vdW-DF3-opt1 run on Cs2InH5 (space group P4/mmm) finished: Debye temperature from elastic constants = 217.5 K
DFT (PBEsol) run on HgPbSe (space group P3m1), on the lattice of HgSnSe finished: Debye temperature from elastic constants = 140.2 K
HSE06 hybrid DFT run on Sc2ZnO (space group R-3m, no. 166), constrained to the MgSc2O lattice finished: Debye temperature from elastic constants = 422.7 K
HSE06 hybrid DFT run on RuY (space group P63/mmc, no. 194) finished: Debye temperature from elastic constants = 289.8 K
vdW-DF-C09 run on AlCuRu2 (space group P4/mmm, no. 123) finished: Debye temperature from elastic constants = 491.1 K
DFT (PBEsol) run on CdMgS2 (space group Amm2, no. 38) finished: Debye temperature from elastic constants = 204.5 K
DFT (PBEsol) run on Sr4SeTe3 (space group Cmmm, no. 65), constrained to the Ca4SeTe3 lattice finished: Debye temperature from elastic constants = 249.5 K
DFT (PBEsol) run on NiIr2 (space group Cmcm, no. 63) finished: Debye temperature from elastic constants = 420.3 K
DFT (PBEsol) run on HgCdMgS3 (space group C2221, no. 20) finished: Debye temperature from elastic constants = 214.1 K
HSE06 hybrid DFT run on Cd3PCl3 (space group Pm, no. 6) finished: Debye temperature from elastic constants = 154.5 K
r2SCAN meta-GGA run on PdPt3Ge4 (space group Pm, no. 6) finished: Debye temperature from elastic constants = 293.2 K
DFT (PBEsol) run on SnSc2Sb (space group Cmcm, no. 63) finished: Debye temperature from elastic constants = 285.3 K
r2SCAN meta-GGA run on CaSrGeO4 (space group Cmcm, no. 63) finished: Debye temperature from elastic constants = 587.4 K
HSE06 hybrid DFT run on ZnTa2C (space group R-3m, no. 166) finished: Debye temperature from elastic constants = 384.3 K
HSE06 hybrid DFT run on NiLi4N2 (space group Immm, no. 71) (remark: not the ground state) finished: Debye temperature from elastic constants = 504.2 K
DFT (PBEsol) run on Ru4Ba2As3P (space group Amm2, no. 38) finished: Debye temperature from elastic constants = 303.6 K
DFT-LDA run on Sc3S4 (space group Cmmm, no. 65) finished: Debye temperature from elastic constants = 526.0 K
DFT (PBEsol) run on MoZr2Si2 (space group C2/m, no. 12) finished: Debye temperature from elastic constants = 476.1 K
DFT (PBEsol) run on arsenic trioxide (space group P-421c, no. 114) finished: Debye temperature from elastic constants = 227.3 K; vs experimental value: As2O3 (phase not stated): Debye temperature 140 K (calorimetric)
r2SCAN meta-GGA run on ZnZr3P (space group Cmcm, no. 63) (remark: doubtful: it relaxed to a cell whose proportions differ from the given one's by over 8%) finished: Debye temperature from elastic constants = 333.8 K
DFT (PBEsol) run on K2In2IBr5 (space group P1) finished: Debye temperature from elastic constants = 117.5 K
r2SCAN meta-GGA run on La2S2HF (space group P-6m2, no. 187), constrained to the La2Se2HF lattice finished: Debye temperature from elastic constants = 333.7 K
DFT (PBEsol) run on AgNa5As2 (space group R-3m, no. 166) finished: Debye temperature from elastic constants = 211.4 K
DFT (PBEsol) run on PbTiMg2 (space group P4/mmm, no. 123), constrained to the Mg2TiHg lattice finished: Debye temperature from elastic constants = 353.7 K
DFT (PBEsol) run on Zn3HgSe2Te2 (space group Pmm2, no. 25) finished: Debye temperature from elastic constants = 206.5 K
r2SCAN meta-GGA run on RbTlSc2Se4 (space group P-6m2) finished: Debye temperature from elastic constants = 246.1 K
DFT (PBEsol) run on IrRh4Mo3 (space group Cmm2, no. 35) finished: Debye temperature from elastic constants = 448.0 K
DFT (PBEsol) run on ScYAsSb (space group R3m) finished: Debye temperature from elastic constants = 317.6 K
DFT (PBEsol) run on NbMg2N3 (space group C2/c, no. 15) finished: Debye temperature from elastic constants = 595.1 K
PET-OMat-S (machine-learned potential) run on Ni2Pt2PdMn (space group P2/m, no. 10) finished: Debye temperature from elastic constants = 298.8 K
DFT (PBEsol) run on ytterbium niobate (space group I41/amd, no. 141) finished: Debye temperature from elastic constants = 341.1 K
DFT (PBEsol) run on Zn3CdO4 (space group R-3m, no. 166) finished: Debye temperature from elastic constants = 437.1 K